Q: What does GFN1-xTB (tight binding) give for Ge2Sn [P-3m1]?
A: The lowest optical-branch frequency at the BZ center (negative for an imaginary mode) is 35.59 cm^-1.